First-principles data

Q: What does optB86b-vdW give for a two-dimensional structure of ReMoS4 (Cm) (layer count 1)?
A: The density of states within about 0.2 eV of the Fermi level is 0.506 states/eV per atom.

Q: What does DFT (LDA) give for a neutral Cu vacancy in Cu3Sn (P63/mmc) (24-atom cell, Cu-rich) (remark: doubtful: it includes the strain energy of another functional's geometry)?
A: The formation energy is 0.56 eV.

Task: estimate the DFT (PBEsol) result for the (11-20) surface plane of PtRu (P-6m2) (thickness t = 9.6 Å).
Answer: density of states within about 0.2 eV of the Fermi level 1.488 states/eV per atom

Task: estimate the DFT (PBEsol) result for Sb substituting for Mo in MoSiC2 (P-4m2) (1 in 8) (remark: doubtful: it includes the strain energy of another functional's geometry).
Answer: substitution energy 0.86 eV